Simulation summary

## CsK2InCl6 (R3), neutral In vacancy, 40-atom cell
LDA results
total magnetic moment per cell: 3 Bohr magnetons
maximum spin magnetic moment on a single atom: 0.501 Bohr magnetons